Formula & Space group & Case & Theory & Remark & Electron effective mass m* [m₀] \\
\hline
tetragonal perovskite PbTiO$_{3}$ & - & +3% [001] uniaxial strain & GLLB-SC & doubtful & 1.10 \\
ScGa$_{2}$AlO$_{6}$ & Cm & at 2.5 GPa & DFT (PBE) & - & 0.34 \\